Calculated properties

Ti2TlInSn2 [Pm] by DFT-r2SCAN (remark: doubtful: the cell and its end members may not have kept one structure) => energy relative to the composition-weighted average of TiInSn and TiTlSn in their Cmcm forms 49.19 meV/atom
Ti4TlIn3Sn4 [Cm] by DFT-r2SCAN (remark: doubtful: the cell and its end members may not have kept one structure) => energy relative to the composition-weighted average of TiInSn and TiTlSn in their Cmcm forms 25.18 meV/atom